ordered Mg0.5Zn0.5O (space group Cm), Cm order with 44% unlike pairs
functional: LDA (VWN)
remark: doubtful: it includes the strain energy of another functional's geometry
relative energy taking the Cm atomic ordering with 56% unlike-species pairs as zero: 1.230 meV atom⁻¹